First-principles data

Calculations on DyCuAl3 in I4mm with revTPSS yield a formation energy of -0.42 eV per atom.

Calculations on HfTa2Si6 (0 1 1) in C222 with r²SCAN yield a work function of 4.69 eV.

Calculations on BaCe(CO3)2F in R-3m with HSE06 yield a calculated least direct gap of 4.61 eV and a calculated band gap with spin-orbit coupling of 4.52 eV.

Calculations on neutral V_O in ZrSnO4 in P2/c with r2SCAN with the RPA's correction yield an energy of a vacancy of O with the RPA's correction of 4.94 eV.

Calculations on SmMg2Pt (0 0 1) in Cmcm with r²SCAN yield a work function of 3.22 eV.

Calculations on Ti5Si2C3 in R-3m with r²SCAN yield a surface energy of the lowest termination of the easiest face of 2.01 J/m² and a work function of the lowest termination of the easiest face of 4.06 eV.

Calculations on half-Heusler ZrIrAs with derived from r2SCAN, and from the RPA on the lowest face (on RPBE's orbitals, with r2SCAN's relaxation) yield a Griffith toughness by the RPA of 0.802 MPa √m.

Calculations on RbScO2 in P63/mmc with the study of doping limits (r2SCAN, against HSE06's band edges) yield a p-type doping limit above the valence-band top of 0.57 eV and a n-type doping limit below the conduction-band bottom of 1.94 eV.

With HSE06, we obtain for BeTe in Fm-3m a calculated band gap of 0.00 eV. Experimentally, BeTe (F-43m) has a band gap of 2.8 eV.

With r²SCAN, we obtain for ZrBi in Cmcm a bulk modulus of 89 GPa.

With HSE06, we obtain for OsSi4P4 in P1 a calculated least direct gap of 2.57 eV and a calculated band gap with spin-orbit coupling of 1.95 eV.

Calculations on zinc-blende MgSe with G0W0 with spin-orbit coupling yield a calculated band gap of 4.50 eV. As measured, it has a band gap of 4.05 eV (zinc blende, 300 K).

With r²SCAN, we obtain for neutral V_Ag in SrAgTeF in P4/nmm (under silver-rich conditions) a formation energy of 0.63 eV.

Calculations on Na3CoO3 in P-1 with r2SCAN+U yield a density of 3.07 g/cm³ and an energy above competing phases of -12 meV/atom.

Calculations on Sr6Ru3O14 in P3 with HSE06 yield a calculated band gap of 1.14 eV.

Calculations on LaGa2 in P6/mmm with r2SCAN+rVV10 yield a magnetic moment of 0.00 μB per atom.

Calculations on AlSn15O32 in Fmmm with PBEsol yield a volume of 12.0 Å³ per atom.

Calculations on Cs2HfO3 in Cmcm with r²SCAN yield a formation energy of -2.70 eV per atom.

Calculations on FeCo2 in P4/mmm with OFR2 yield a largest atomic moment of 2.81 μB, a magnetisation of 2.22 T, a size of the spin polarisation at Fermi level of 65 % and a lead of parallel spins over the best other order of 163 meV per magnetic atom.

With r2SCAN+U, we obtain for sigma-Ni2P2O7 a magnetic moment of 0.00 μB per atom.

With G₀W₀@r2SCAN, before the exciton, we obtain for perovskite CaSnO3 a calculated band gap by G0W0, before the exciton of 4.78 eV.

Calculations on Na8Tl7PbNi8F48 in P312 with HSE06 yield a formation energy of -2.30 eV per atom.

Calculations on Y5Te3 (1 0 0) in Pnma with r²SCAN yield a surface energy of 0.78 J/m².

With G0W0 with the Bethe-Salpeter equation (from r2SCAN), we obtain for HoTa3O9 in P21/m (remark: estimated for the indirect exciton, with the direct one at 4.73 eV; 4f levels left out) a calculated optical gap by G0W0 and the Bethe-Salpeter equation of 4.61 eV.